Calculated properties

Within DFT-r2SCAN, Ag₄Mg₅Ge (P4/mmm, tetragonal) is found to have a plasma energy of 7.04 eV, a root mean square (RMS) electron velocity on the Fermi surface of 11.1 ×10⁵ m/s, a λ × ρ0 of 11.8 ×10⁻¹⁶ Ω m², a lowest plasma frequency ωp of 5.97 eV, a Drude plasma energy (maximum over directions) of 7.52 eV and a product of resistivity and electron mean free path along the most favourable axis of 10.4 ×10⁻¹⁶ Ω m².
Within DFT-r2SCAN, Pt₆PdCo₅ (Cmmm, orthorhombic) is found to have a plasma energy of 5.49 eV, a root mean square (RMS) electron velocity on the Fermi surface of 5.55 ×10⁵ m/s, a λ × ρ0 of 11.0 ×10⁻¹⁶ Ω m², a lowest plasma frequency ωp of 4.61 eV, a Drude plasma energy (maximum over directions) of 5.92 eV and a product of resistivity and electron mean free path along the most favourable axis of 9.59 ×10⁻¹⁶ Ω m².
IrBa₆F (R3̄, rhombohedral) was studied in DFT-r2SCAN, where its plasma energy equals 1.48 eV, its root mean square (RMS) electron velocity on the Fermi surface equals 2.79 ×10⁵ m/s, its λ × ρ0 equals 65.4 ×10⁻¹⁶ Ω m², its lowest plasma frequency ωp equals 1.41 eV, its Drude plasma energy (maximum over directions) equals 1.59 eV and its product of resistivity and electron mean free path along the most favourable axis equals 59.7 ×10⁻¹⁶ Ω m².
Within DFT-r2SCAN, AgPd₄Co (P4/mmm, tetragonal) is found to have a plasma energy of 5.37 eV, a root mean square (RMS) electron velocity on the Fermi surface of 4.57 ×10⁵ m/s, a λ × ρ0 of 9.02 ×10⁻¹⁶ Ω m², a lowest plasma frequency ωp of 2.60 eV, a Drude plasma energy (maximum over directions) of 6.31 eV and a product of resistivity and electron mean free path along the most favourable axis of 6.47 ×10⁻¹⁶ Ω m².
Within DFT-r2SCAN, SrZnGaAl2 (I4mm) is found to have a plasma energy of 4.84 eV, a root mean square (RMS) electron velocity on the Fermi surface of 9.07 ×10⁵ m/s, a λ × ρ0 of 20.0 ×10⁻¹⁶ Ω m², a lowest plasma frequency ωp of 2.54 eV, a Drude plasma energy (maximum over directions) of 5.65 eV and a product of resistivity and electron mean free path along the most favourable axis of 14.9 ×10⁻¹⁶ Ω m².
NiSr₂AsN (P4/mmm, tetragonal) was studied in DFT-r2SCAN, where its plasma energy equals 4.33 eV, its root mean square (RMS) electron velocity on the Fermi surface equals 6.65 ×10⁵ m/s, its λ × ρ0 equals 18.3 ×10⁻¹⁶ Ω m², its lowest plasma frequency ωp equals 1.10 eV, its Drude plasma energy (maximum over directions) equals 7.33 eV and its product of resistivity and electron mean free path along the most favourable axis equals 6.50 ×10⁻¹⁶ Ω m².
Within DFT-r2SCAN, Sn₃GaCa₃ (C2/m, monoclinic) is found to have a plasma energy of 1.84 eV, a root mean square (RMS) electron velocity on the Fermi surface of 3.07 ×10⁵ m/s, a λ × ρ0 of 48.0 ×10⁻¹⁶ Ω m², a lowest plasma frequency ωp of 1.53 eV, a Drude plasma energy (maximum over directions) of 2.02 eV and a product of resistivity and electron mean free path along the most favourable axis of 39.1 ×10⁻¹⁶ Ω m².
Sn₂Ga₂Au₅ (C2/m, monoclinic) was studied in DFT-r2SCAN, where its plasma energy equals 5.42 eV, its root mean square (RMS) electron velocity on the Fermi surface equals 7.99 ×10⁵ m/s, its λ × ρ0 equals 14.2 ×10⁻¹⁶ Ω m², its lowest plasma frequency ωp equals 4.68 eV, its Drude plasma energy (maximum over directions) equals 5.82 eV and its product of resistivity and electron mean free path along the most favourable axis equals 12.5 ×10⁻¹⁶ Ω m².
Within DFT-r2SCAN, Cr₂ScB₆ (Immm, orthorhombic) is found to have a plasma energy of 3.33 eV, a root mean square (RMS) electron velocity on the Fermi surface of 3.23 ×10⁵ m/s, a λ × ρ0 of 15.2 ×10⁻¹⁶ Ω m², a lowest plasma frequency ωp of 2.70 eV, a Drude plasma energy (maximum over directions) of 3.77 eV and a product of resistivity and electron mean free path along the most favourable axis of 12.1 ×10⁻¹⁶ Ω m².
Within DFT-r2SCAN, Ir₃Rh₂La₂B₄ (Fmmm, orthorhombic) is found to have a plasma energy of 2.71 eV, a root mean square (RMS) electron velocity on the Fermi surface of 3.81 ×10⁵ m/s, a λ × ρ0 of 27.3 ×10⁻¹⁶ Ω m², a lowest plasma frequency ωp of 1.63 eV, a Drude plasma energy (maximum over directions) of 3.82 eV and a product of resistivity and electron mean free path along the most favourable axis of 15.2 ×10⁻¹⁶ Ω m².
Within DFT-r2SCAN, Ni₃Sr₂ (Cmce, orthorhombic) is found to have a plasma energy of 2.48 eV, a root mean square (RMS) electron velocity on the Fermi surface of 3.07 ×10⁵ m/s, a λ × ρ0 of 26.3 ×10⁻¹⁶ Ω m², a lowest plasma frequency ωp of 1.75 eV, a Drude plasma energy (maximum over directions) of 3.06 eV and a product of resistivity and electron mean free path along the most favourable axis of 18.4 ×10⁻¹⁶ Ω m².
Pd₃YSi₂ (C2/m, monoclinic) was studied in DFT-r2SCAN, where its plasma energy equals 3.06 eV, its root mean square (RMS) electron velocity on the Fermi surface equals 3.78 ×10⁵ m/s, its λ × ρ0 equals 21.5 ×10⁻¹⁶ Ω m², its lowest plasma frequency ωp equals 2.61 eV, its Drude plasma energy (maximum over directions) equals 3.45 eV and its product of resistivity and electron mean free path along the most favourable axis equals 17.6 ×10⁻¹⁶ Ω m².
Hf3TiIn2C2 (P3m1) was studied in DFT-r2SCAN, where its plasma energy equals 3.96 eV, its root mean square (RMS) electron velocity on the Fermi surface equals 6.41 ×10⁵ m/s, its λ × ρ0 equals 20.6 ×10⁻¹⁶ Ω m², its lowest plasma frequency ωp equals 1.82 eV, its Drude plasma energy (maximum over directions) equals 4.67 eV and its product of resistivity and electron mean free path along the most favourable axis equals 15.1 ×10⁻¹⁶ Ω m².
Within DFT-r2SCAN, Au4Al (P213) is found to have a plasma energy of 3.67 eV, a root mean square (RMS) electron velocity on the Fermi surface of 5.33 ×10⁵ m/s and a λ × ρ0 of 21.6 ×10⁻¹⁶ Ω m².
Y5Sn3P (P63/mcm) was studied in DFT-r2SCAN, where its plasma energy equals 0.68 eV, its root mean square (RMS) electron velocity on the Fermi surface equals 1.90 ×10⁵ m/s, its λ × ρ0 equals 229 ×10⁻¹⁶ Ω m², its lowest plasma frequency ωp equals 0.68 eV, its Drude plasma energy (maximum over directions) equals 0.69 eV and its product of resistivity and electron mean free path along the most favourable axis equals 198 ×10⁻¹⁶ Ω m².
PdRu₅Zr₆ (Immm, orthorhombic) was studied in DFT-r2SCAN, where its plasma energy equals 3.35 eV, its root mean square (RMS) electron velocity on the Fermi surface equals 3.33 ×10⁵ m/s, its λ × ρ0 equals 16.5 ×10⁻¹⁶ Ω m², its lowest plasma frequency ωp equals 3.23 eV, its Drude plasma energy (maximum over directions) equals 3.43 eV and its product of resistivity and electron mean free path along the most favourable axis equals 14.9 ×10⁻¹⁶ Ω m².